DFT results

With GGA-PBEsol, we obtain for the band of the O-H stretch of OH bonded to Ga (2 modes per cell) at the reacting site before the step O-H* + O-AlCl2* → (O)2AlCl* + HCl (earlier: AlCl3 monomer binds at O-H and loses Cl as HCl) on amorphous InGaZnO4 with a surface OH density of 6.9 nm⁻² (A_cell = 1.2 nm²) (remark: not checked against measurements; one small patch, and a learned potential made the glass; other bonds also changed, which the equation doesn't show) an IR intensity per cell with the field normal to the surface of 20 km/mol.